- Ru(10-11) with adsorbed CCHO: rev-vdW-DF2 closest C(ads)–Ru(surf) contact 2.09 Å, closest O(ads)–Ru(surf) contact 2.13 Å, C-C bond length of the adsorbed species 1.44 Å, adsorbate C–H bond length 1.10 Å, adsorbate C–O bond length 1.40 Å